First-principles data

Q: What does DD-RSH-CAM give for BeZn3O4 (Pmn21)?
A: The calculated max. energy gap near EF is 5.203 eV and the calculated HOMO-LUMO energy gap ΔEHL is 5.203 eV.

Q: What does optB86b-vdW give for P on the Se site (P_Se) in orthorhombic Ba4SeTe3 (Cmmm) (1/4 substitution)?
A: The net μ_spin per cell is 0.999 Bohr magnetons and the maximum local spin moment is 0.268 Bohr magnetons.

Q: What does AM05 give for ScSeS (P-1)?
A: The calculated lowest direct band-gap energy E_dir is 1.218 eV.

Task: estimate the r2SCAN meta-GGA result for a neutral Sb vacancy in Y5Ir2Sb (Fmmm) (32-atom cell).
Answer: electronic density of states near the Fermi level (within about 0.4 eV) 0.815 states/eV per atom